* Zr2NiC (Cmcm, no. 63): DFT (r2SCAN) interband part of Im ε(ω) at a photon energy of 3 eV 13, interband part of Im ε(ω) at a photon energy of 5 eV 8.4
* Sc4NiRh2 (R-3m, no. 166): DFT (r2SCAN) interband part of Im ε(ω) at a photon energy of 3 eV 10, interband part of Im ε(ω) at a photon energy of 5 eV 8.9